According to DFT (LDA), Mo₃VS₈ (Imm2, #44) has a density of electronic states g(E) within roughly 0.4 eV on either side of the Fermi level of 0.298 states/eV per atom.
At the DFT-PBEsol level, B₅AlP₅As (P3m1, #156) shows a density of electronic states g(E) within roughly 0.4 eV on either side of the Fermi level of 0.135 states/eV per atom.
At the r²SCAN+SOC level, TiW₂ (P6₃/mmc, #194) shows a density of electronic states g(E) within roughly 0.4 eV on either side of the Fermi level of 0.556 states/eV per atom.
According to BLYP, UWB₄ (Cmmm, #65) (+2% biaxial strain in the (001) plane) has a density of electronic states g(E) within roughly 0.4 eV on either side of the Fermi level of 0.872 states/eV per atom and a DOS spin polarization near E_F of 19.93 %.
At the PBEsol+SOC level, full-Heusler MnCo₂Al (remark: doubtful: the average over energy may be far from the value at the Fermi level itself, and can even change the other way) shows a density of electronic states g(E) within roughly 0.4 eV on either side of the Fermi level of 0.766 states/eV per atom.
At the M11-L level, Mg₄TeSeS₁₀ (P1̄, #2) (at 1 GPa) shows a density of electronic states g(E) within roughly 0.4 eV on either side of the Fermi level of 0.262 states/eV per atom.
According to DFT-PBEsol, Zr₃Hf₅Si₈ (Pm, #6) (on the lattice of Zr3Ti5Si8) has a density of electronic states g(E) within roughly 0.4 eV on either side of the Fermi level of 0.255 states/eV per atom.
According to TPSS, CrV2MoN4 (P3m1) (P3m1 order with 9% unlike pairs) has a density of electronic states g(E) within roughly 0.4 eV on either side of the Fermi level of 0.478 states/eV per atom.